Q: What does PBEsol give for plutonium(III) fluoride (PuF3) (No. 194) (+1.6% strain applied along the [11-20] axis)?
A: The magnetic moment is 1.25 μB per atom.

Q: What does HSE06 give for intermetallic CuCo3Al2 (No. 123)?
A: The magnetic moment is 0.48 μB per atom.